DFT results

Au4Ba3Sr (Im-3m, no. 229), neutral vacant Au site, 32-atom supercell, elemental reference states | DFT (PBEsol) | formation energy 1.11 eV
HfMoO4 (I41/amd, no. 141), (110)-oriented surface, film thickness 5.3 Å | HSE06 hybrid DFT | mean distance to the nearest neighbour 2.071 Å | distance between the film's outermost nuclei 3.505 Å | shortest distance between two atoms 2.016 Å
Co2Hf2In (P4/mbm, no. 127), (100)-oriented surface, film thickness 10.6 Å | HSE06 hybrid DFT | density of states within about 0.2 eV of the Fermi level 0.433 states/eV per atom
CCaFe (P4/nmm, no. 129), (101)-oriented surface, film thickness 12.6 Å | r2SCAN meta-GGA | calculated band gap 0.00 eV
Al11Sr3 (Immm, no. 71), neutral vacant Al site (5-fold site), periodic cell with 42 atoms | DFT-LDA | density of states within about 0.4 eV of the Fermi level 0.416 states/eV per atom
AlIn2Sr2 (C2/m, no. 12) | r2SCAN meta-GGA | formation energy -0.50 eV/atom
Hf3Zr3CoSb2 (P-62m), neutral Sb vacancy, 27-atom cell, from the pure elements | r2SCAN meta-GGA | formation energy 4.42 eV
Ga4Y3Zn2 (C2/m, no. 12), Ta-for-Y substitution (site 2 of 2), substitution level 1/9 | vdW-DF3-opt1 (remark: doubtful: it includes the strain energy of another functional's geometry) | substitution energy 2.17 eV
C4Si2TaTi5 (P-3m1, no. 164), vanadium-for-Ti substitution (site 1 of 3), substitution level 1/20 | r²SCAN+SOC | density of states within about 0.4 eV of the Fermi level 0.321 states/eV per atom
AgAl2CuSe8Zn4 (Cm, no. 8) | HSE06 hybrid DFT | energy of mixing from AgZn2AlSe4 and CuZn2AlSe4 in the Pm structure 3.216 meV/atom
BNbSe (R-3m, no. 166) | r²SCAN+D3(BJ) (remark: doubtful) | density of states within about 0.4 eV of the Fermi level 0.181 states/eV per atom
Ga2InTe4 (I-4, no. 82), neutral vacant Ga site, 35-atom supercell, elemental reference states | DFT (PBEsol) | formation energy -0.86 eV
D022 Al3Nb (I4/mmm, no. 139), (100)-oriented surface, film thickness 3.8 Å | rev-vdW-DF2 | density of states within about 0.2 eV of the Fermi level 0.968 states/eV per atom
NbSe2 (P63/mmc, no. 194) | r²SCAN+D3(BJ) (remark: doubtful: the cell's symmetry or starting geometry may have kept it from a lower structure) | density of states within about 0.4 eV of the Fermi level 0.609 states/eV per atom
HfTiPt2Se8, sheet | HISS | calculated widest gap near the Fermi level 1.620 eV | calculated gap between filled and empty levels 1.620 eV
BaBi2O4 (C2/m) | HISS+SOC | calculated smallest direct gap 4.107 eV
AtHfN, P-for-N substitution in a sheet, substitution level 1/8 | DFT-LDA (remark: doubtful: it includes the strain energy of another functional's geometry) | substitution energy 3.72 eV
CrIr4, (110) surface slab, approx. thickness: 8 Å, orientation: {210} (parent cubic basis) | r2SCAN meta-GGA | density of states within about 0.2 eV of the Fermi level 1.140 states/eV per atom | spin polarisation near the Fermi level 21.83 % | largest spin moment on one atom 2.658 μB
Cu3Sb4Y3 (I-43d, no. 220), P-for-Sb substitution, substitution level 1/16 | DFT (PBEsol) | substitution energy -0.01 eV
NiSnBi (R-3m) | HSE06 hybrid DFT | calculated band gap 0.00 eV
Sb4Sc3Y (Cmmm, no. 65), Ca-for-Sc substitution (site 1 of 2), substitution level 1/12 | DFT (PBEsol) | density of states within about 0.4 eV of the Fermi level 0.212 states/eV per atom
CSi5 (P2/m, no. 10), neutral vacant C site, periodic cell with 48 atoms | r2SCAN meta-GGA | largest shift of a host atom 0.576 Å
BiAlO3 (Pnma), (100) surface, 8.1 Å film | SevenNet-l3i5 (machine-learned potential) | surface energy 0.85 J/m2
AcCsTe2 (R-3m, no. 166), Sb-for-Te substitution, 25% Sb-doped | HISS (remark: doubtful: the moment doesn't fit the electron count, so bands are partly filled on this k-mesh) | calculated widest gap near the Fermi level 0.890 eV | calculated gap between filled and empty levels 0.000 eV | net spin moment of the cell 0.778 μB | largest spin moment on one atom 0.571 μB